DFT results

We ran r2SCAN on r2SCAN+rVV10 geometries on a free-standing (101) film of 7 cation layers cut from polar orthorhombic (Pca21) Hf0.5Zr0.5O2 (polar axis c, Hf and Zr in alternate planes, bare) (remark: not checked against measurements; it may have no barrier to the lower form; only metastable) and found that its electron potential energy in vacuum outside the positive polar surface minus that outside the negative one is -1.92 eV.